DFT results

Calculations on Be4CdS3Te2 [Imm2, No. 44] (+2.25% shear, axes [001] and [100]) with LAK yield a hole mass (harmonic mean over directions) of 0.453 m_e.

Calculations on CdZnSe4 [P21/c, No. 14] with r²SCAN yield a hole mass (harmonic mean over directions) of 0.405 m_e.

Calculations on BSeS [P-1] with r²SCAN yield a hole mass (harmonic mean over directions) of 0.819 m_e.

With PBEsol, we obtain for MnMg2As2O8 [P-1, No. 2] (remark: doubtful) a hole mass (harmonic mean over directions) of 4.496 m_e.

With LAK, we obtain for Cd8SeS3Te4 [C2] a hole mass (harmonic mean over directions) of 0.321 m_e.

With PBEsol, we obtain for NbBiPb2O6 [C2/m, No. 12] a hole mass (harmonic mean over directions) of 0.485 m_e.

Calculations on Rh3Li2NaS6 [R-3, No. 148] (+1.6% strain applied along the [0001] axis) with HSE06 yield a hole mass (harmonic mean over directions) of 1.507 m_e, an energy relative to the unstrained cell of 1.069 meV/atom and a uniaxial stress, positive in tension of 1.305 GPa.

Calculations on C6Cl4BrNO [P21, No. 4] with rVV10 (remark: doubtful) yield a hole mass (harmonic mean over directions) of 7.647 m_e.

With PBEsol, we obtain for Sn2ZnO5 [C2/c, No. 15] (lattice parameters set to ZnGe2O5 values) a hole mass (harmonic mean over directions) of 1.267 m_e.

With r²SCAN, we obtain for MgB4 [Pnma, No. 62] ((100) plane strained biaxially by +1.2%) a hole mass (harmonic mean over directions) of 0.284 m_e, an energy relative to the unstrained cell of 2.825 meV/atom and a mean in-plane stress, positive in tension of 4.285 GPa.

Calculations on Ti2SrBaO6 [P4mm, No. 99] with MS2 (remark: doubtful) yield a hole mass (harmonic mean over directions) of 1.177 m_e.

With LDA, we obtain for Na2LiAg3C6 [R32] a hole mass (harmonic mean over directions) of 1.480 m_e.